Computed values

Compound	Case	Theory	Remark	Shift of the electron barrier (positive if the effective work function rises) [eV]
Si_Ti defect in an a-HfO₂/a-SiO₂ stack between TiN(001) electrodes with 1.7 surplus O/nm²	in the electrode's outer plane at interface 1 (with the amorphous HfO2), at a site bonded to 5 N + 1 O, 8.6×10¹³ per cm²	r²SCAN	one site in one model; only its sign was checked against measurements	-0.09
W on Mo's site in a stack of monoclinic HfO2(010) between Mo(110) electrodes with 5.6 more O per nm²	in the electrode's outer plane at interface 1, at a site bonded to 9 Mo + 2 O, 9.4×10¹³ per cm²	HSE	one site in one model; only its sign was checked against measurements	-0.03